ZrTi2C3 (I4/mmm, #139) was studied in r2SCAN, where its DOS near EF (about ±0.2 eV) equals 0.125 states/eV per atom, its Drude plasma energy ħω_p along the c axis equals 3.234 eV, its direction-averaged ρλ equals 32.82 10⁻¹⁶ Ω m², its in-plane ρ0 × λ (⊥ c) equals 35.32 10⁻¹⁶ Ω m² and its bulk resistivity × MFP, c direction equals 28.77 10⁻¹⁶ Ω m².